Computed values

Crystal, Space group, System, Theory, Remark, Result
YbAl3B4O12, R32, "neutral B vacancy (site 1 of 2), 40-atom cell", hybrid DFT (HSE06), 4f levels left out; 4f moments left out, theoretical widest gap in the density of states around EF 4.496 eV; theoretical energy of the lowest unoccupied state relative to the highest occupied state 1.503 eV; net spin magnetic moment per cell 3 μB; highest spin moment of any atom 0.813 μB
D03 triiron aluminide, -, "Zr-for-Al substitution (ZrAl), 1 of 8 replaced", mBEEF, doubtful: it includes the strain energy of another functional's geometry, substitution energy 1.0 eV
copper zinc tin selenide, I-42m, "Na-for-Sn substitution (NaSn), 1 of 4 replaced", hybrid DFT (HSE06), doubtful: it includes the strain energy of another functional's geometry, substitution energy 2.1 eV
Ti2AgAl3, R-3m, "neutral He interstitial, 24-atom cell", DFT (r2SCAN), doubtful, net spin magnetic moment per cell 5.106 μB; highest spin moment of any atom 0.845 μB